DFT results

Compound	Space group	Theory	Result
tetragonal TaSiAs(001)	P4/nmm, No. 129	DFT-r2SCAN	surface energy σ 0.93 J/m²
rhombohedral intermetallic In6Sn	R-3, No. 148	DFT-r2SCAN	net spin moment 0.00 Bohr magnetons per atom